First-principles data

Calculations on V5Si2C (I4/mcm) with GGA-PBE yield a maximum atom-resolved spin moment of 0.000 μ_B.
With PBE+U, we obtain for Li2ScMnF7 (Imma) a maximum atom-resolved spin moment of 4.670 μ_B.
Calculations on CdMnSSe (R3m) with r²SCAN (remark: not the ground state) yield a maximum atom-resolved spin moment of 4.413 μ_B.
Calculations on Cr3NiO6 (R3) (cell parameters taken from Ti3NiO6) with GGA-PBE yield a maximum atom-resolved spin moment of 2.735 μ_B.